DFT results

PBE0-D3(BJ)//ωB97X-D3(BJ) run on gas-phase dissociation Pt(MeCp)Me2(NH2) → PtMe2(NH2) + MeCp (remark: not checked against measurements) finished: bond strength (BDE, 0 K) = 2.48 eV